First-principles data

At the GGA-PBEsol level, the Hf₂NiGa₃(123̄2) surface (R3̄m) (spin-unpolarized) shows a work function of 4.05 eV.
According to r²SCAN, the Sc₇Al₃(0 1 0) surface (Cmmm) has a work function of 3.28 eV.
According to r²SCAN, the β-CoAl(2 1 0) surface has a work function of 4.33 eV.
According to r²SCAN, the (201) surface of Ti2TaGe2 (P4/mbm) has a work function of 4.46 eV.